Calculations on a neutral Ir-on-Mo antisite in Ti2MoIrSi4 (Pm) (32-atom cell) with GGA-PBE (remark: doubtful: the average over energy may be far from the value at the Fermi level itself, and can even change the other way) yield a density of states within about 0.4 eV of the Fermi level of 0.569 states/eV per atom.
Calculations on P substituting for Si (site 4 of 6) in Sn2Si3 (R3m) (5.56% P) with r²SCAN (remark: doubtful) yield a density of states within about 0.4 eV of the Fermi level of 0.203 states/eV per atom.
With r²SCAN, we obtain for rhombohedral HfTi3CN3 (R3m, #160) (under +4.5% of biaxial strain in the (0001) plane) a density of states within about 0.4 eV of the Fermi level of 0.373 states/eV per atom.
With r²SCAN, we obtain for a V_{Pd} (q = 0) center in ThCr2Si2-type Pd2BaAs2 (25-atom cell) a density of states within about 0.4 eV of the Fermi level of 0.477 states/eV per atom.